ordered Mg$_{0.75}$Hg$_{0.25}$Te in P$\bar{4}$3m, No. 215 / HSEsol / calculated band gap 1.97 eV
Ba$_2$CaPd$_3$O$_6$ in Fmmm, No. 69 / r2SCAN+rVV10 / elongation of the equilibrium shape 1.14 / flatness of the equilibrium shape 1.05 / share of the equilibrium shape on its main form of face 65 % / mean surface energy of the equilibrium shape 1.18 J/m² / formation energy of a 5 nm particle -1.783 eV per atom / sphericity of the equilibrium shape 0.92
Pd$_6$SiTe$_2$ in P$\bar{6}$2m, No. 189 / PBEsol / volume 16.7 Å³ per atom
Sr$_2$ZrSiO$_6$ in Fm$\bar{3}$m, No. 225 / r²SCAN / density 5.54 g/cm³ / energy above competing phases 77 meV/atom / cohesive energy 6.46 eV/atom
Be$_2$GaAlSbAsTe$_2$ in P2$_1$, No. 4, H$_{i}$ / r2SCAN+rVV10, against HSE06's band edges / defect's deepest level, from the nearer band edge 0.55 eV / defect's donor level, below the conduction-band bottom 1.38 eV / defect's acceptor level, above the valence-band top 0.55 eV / formation energy of interstitial H⁺ at the valence-band top 1.27 eV
SrFe$_7$Sc$_{15}$InS$_{32}$ in Cm, No. 8 / r²SCAN / bulk modulus 77 GPa
NaAlSnP$_2$ in Pnma, No. 62 / HSE06 / calculated least direct gap 1.73 eV
Na2O2 in Cmce / PBEsol / net moment 0.00 μB per atom
GaAl$_2$As$_3$ in P3m1, No. 156, H$_{i}$ / r2SCAN+rVV10 / binding energy of one added H atom -1.93 eV / volume that one added H atom takes up -0.2 Å³ / change of the cell's net moment with one H atom added 0.00 μB
Na$_2$Ag$_3$MgTe$_4$ in P$\bar{3}$m1, No. 164, neutral V$_{Na}$ / r²SCAN / change of the net moment by a vacancy 0.00 μB
Ba2PdAl2Si3S12 in I4/mcm, (110) surface / r²SCAN / surface energy 0.32 J/m²
SrSnF$_6$ in P4$_2$/m, No. 84 / r2SCAN, averaged at 300 K, over all directions / mean hole mass 7.63 mₑ